Calculated properties

Crystal  Space group  Case  Theory  Remark  on-site magnetic moment of Ti in the -3 charge state, integrated over the PAW sphere [Bohr magnetons]
alpha-Si3N4  P31c  Ti on Si's site, on the 6c site with 4 N neighbours at a mean 1.74 Å  r2SCAN  the spin is unsure  0.73